First-principles data

| compound | symmetry | system | functional | minimum Sn–Sn separation [Å] |
|---|---|---|---|---|
| Mg19Sn2In3 | P1 | far pair | DFT-r2SCAN | 5.212 |